Calculated properties

Calculations on an N vacancy near the interface of SiO2 on Si3N4 (model 2) (d = 0.4 Å from interface 2 into a-SiO2, local coordination 3 × Si) with HISS (remark: one site in one model; a metastable level in HSE06; includes a wider rearrangement of the stack; the defect moves or rebonds away from this site; the same calculation in HSE06 missed its lab check) yield a (+1/0) charge transition level above the VBM of amorphous Si3N4 of 3.37 eV. Calculations on hydrogen interstitial close to the amorphous Al2O3/amorphous Si3N4 interface (on the a-Si3N4 side, 2.3 Å from interface 2, bonds: 1 N at charge +1, 1 Al and 1 Si at charge -1) with HISS (remark: one site in one model; a metastable level in HSE06; the H stays a proton, with its electrons on the stack's own atoms; its depth differs with its charge; the same calculation in HSE06 missed its lab check) yield a (0/-1) charge transition level above the VBM of amorphous Si3N4 of 0.55 eV.